Crystal; Symmetry; System; Theory; Remark; Result; expt.
SnZnSc₂O₆; #146; -; LDA+U; -; calculated minimum direct band gap 3.437 eV; -
AlGa2PAs2; I-4m2; -; DSH; -; calculated minimum direct band gap 2.421 eV; -
Al₈P₇As; #216; -; r2SCAN+D4; -; calculated minimum direct band gap 1.738 eV; -
Hf₃S₂SeTe₃; #146; -; mBEEF; doubtful: the gap is so narrow that the bands may be crossed or inverted; calculated minimum direct band gap 0.852 eV; -
PbCdS₂; #160; -; HSE06; -; calculated minimum direct band gap 2.064 eV; -
TiRaO₃; #221; -; DD-r2SCANH; -; calculated minimum direct band gap 3.280 eV; -
SrMg2P2; I4/mmm; -; LDA; -; calculated minimum direct band gap 1.246 eV; -
SnCaO₃; #148; -1% uniaxial deformation along [112̄0]; PBEsol; -; calculated minimum direct band gap 3.389 eV; -
AlB₂N₃; #8; -; LDA; -; calculated minimum direct band gap 3.211 eV; -
Ga₄InAgS₄Se₄; #111; under +1.5% shear between [110] and [001]; SCAN0; -; calculated minimum direct band gap 2.498 eV; -
Al₄B₂N₄AsP; #8; -; HSE06; -; calculated minimum direct band gap 1.918 eV; -
CdCN2; R-3m; +1.2% shear strain between [11-20] and [1-100]; DSH; -; calculated minimum direct band gap 4.533 eV; -
MgHg2ZnTe4; Pmm2; -; HSE06; -; "calculated minimum direct band gap 1.133 eV; hole effective mass (harmonic mean over directions) 0.190 mₑ"; -
Ge₂Si; #156; -0.75% (0001) biaxial strain; QSGW; -; calculated minimum direct band gap 1.767 eV; -
ZrGeSiN₄; #74; -; HSE06; -; calculated minimum direct band gap 1.654 eV; -
Al₂Se₃; #44; -; HSE06; -; calculated minimum direct band gap 2.498 eV; Al2Se3 (defect wurtzite, P63mc): band gap = 3.1 eV (300 K)
ZnB₂O₄; #15; -; LDA; -; calculated minimum direct band gap 4.636 eV; -
AlCdAsS; #160; -; Hartree-Fock; -; calculated minimum direct band gap 8.129 eV; -
Mg2STe; R3m; -; HSE06; -; calculated minimum direct band gap 2.381 eV; -
Mo₃WSSe₇; #156; -; EV93; -; calculated minimum direct band gap 0.810 eV; -
Ca₃SrS₄; #123; -0.75% uniaxial deformation along [110]; vdW-DF2; -; calculated minimum direct band gap 2.559 eV; -
SrSbNO2; Ima2; -; mBEEF; -; calculated minimum direct band gap 0.859 eV; -
Al₃PAs₂; #44; external pressure of 2 GPa; HSE06; -; calculated minimum direct band gap 2.251 eV; -
HgCd₃Te₄; #160; external pressure of 0.5 GPa; HSE06; -; calculated minimum direct band gap 0.951 eV; Cd0.75Hg0.25Te (alloy, F-43m): optical gap = 1.15 eV (film, electrodeposited as x = 0.72, annealed at 300 C with Hg loss, optical absorption)